Computed values

| compound | symmetry | functional | result |
|---|---|---|---|
| triclinic C17H15BrO4 | No. 2 | r²SCAN+rVV10 | occupation n_2p per C atom 2.8; mean energy of the filled carbon 2p states measured from the valence band edge -4.49 eV; occupation n_1s per H atom 0.7; mean energy of the filled hydrogen 1s states measured from the valence band edge -5.21 eV; occupation n_2p per O atom 4.5; mean energy of the filled oxygen 2p states measured from the valence band edge -3.62 eV |
| LaMnO3 | R-3c | HSE06 hybrid DFT | calculated Eg (one spin channel) 5.25 eV |